Computed values

Q: What does LDA give for CaIn2S4 (R3m)?
A: The calculated band gap is 0.85 eV.
Measurements on CaIn2S4 (Fd-3m) find an optical gap of 2.03 eV (powder, direct, hydrothermal microspheres, UV-Vis DRS Tauc plot).

Task: estimate the TM result for TaAu8 (No. 139).
Answer: calculated band gap 0.00 eV

Task: estimate the HSEsol result for Cr4SnS8 (F-43m) (spins parallel).
Answer: calculated band gap 0.00 eV

Q: What does PBEsol+U give for Mg3ZnCd2S4Se2 (No. 1)?
A: The calculated band gap is 2.12 eV.

Task: estimate the LDA result for MoSn2O6 (No. 136).
Answer: calculated band gap 0.00 eV

Q: What does N12 give for YCu2BiO2Se2 (No. 35) (pressurized to 5 GPa)?
A: The calculated band gap is 1.31 eV.

Q: What does HSE12s give for WRu8 (No. 139) (+1.5% shear deformation between [001] and [110])?
A: The calculated band gap is 0.00 eV.

Q: What does r2SCAN+SOC give for SrMgAg5 (No. 119) (+1% isotropic strain within the (001) plane)?
A: The calculated band gap is 0.00 eV.

Task: estimate the HISS result for CrPtF6 (No. 2) (ferromagnetic (001) planes stacked antiferromagnetically).
Answer: calculated band gap 3.91 eV

Task: estimate the HSE06 result for Sc2CdS4 (No. 227).
Answer: calculated band gap 1.97 eV
As measured, it has a band gap of 2.3 eV (spinel).

Task: estimate the HSE06 result for SnSb3 (Pmm2).
Answer: calculated band gap 0.00 eV

Task: estimate the HISS result for Sc4AgNi2Cd (No. 166) (using the Sc4AgNi2Zn cell parameters).
Answer: calculated band gap 0.00 eV